Computed values

| compound | symmetry | system | functional | calculated largest spacing between adjacent energy levels near the Fermi level [eV] | calculated energy separation between the highest filled and lowest empty states [eV] |
|---|---|---|---|---|---|
| Cd₂O₄Sn | Pbam | Ge substituting for Cd, x_Ge = 25% | HSE03 | 1.384 | 1.384 |
| AsIRa₂ | R3̄m | - | r2SCAN+D3(BJ) | 1.522 | 1.522 |
| CN | Pnnm | - | DSH | 5.958 | 5.958 |
| Al₄As₂GaSb₃ | Cm | P substituting for Sb (next to 4 Al), 1 out of 18 | DD-RSH-CAM | 1.377 | 1.377 |